With r²SCAN, we obtain for Hf2Nb2TaTi4 (P-1) a V_zz(Hf) of 16.9 ×10²¹ V/m², an EFG asymmetry parameter η at the Hf site of 0.14, a magnitude of e²qQ/h at the Hf site of 1381 MHz, a highest pure quadrupole resonance frequency of hafnium of 295 MHz, a V_zz(Ta) of 11.4 ×10²¹ V/m² and an EFG asymmetry parameter η at the Ta site of 0.98.